r²SCAN predicts that the Cd₃Co/amorphous Al₂O₃ interface (remark: a learned potential made the glass; this method failed a lab check: effective work function on HfO₂) has a gate electrode EWF of 3.993 eV.
r²SCAN predicts that the crystalline NbAlC₂/amorphous HfO₂ interface, with 2 O/nm² at the interface (remark: a learned potential made the glass; this method failed its lab check) has a gate electrode EWF of 3.603 eV.
r²SCAN gives crystalline Ir3Zr on amorphous ZrO2 with 4.5 O/nm² between them (remark: a learned potential made the glass; this method failed its lab check) a gate electrode EWF of 4.553 eV.
r²SCAN gives Pt3Au on amorphous HfO2 (remark: a learned potential made the glass; this method failed a lab check: effective work function on HfO₂) a gate electrode EWF of 5.059 eV.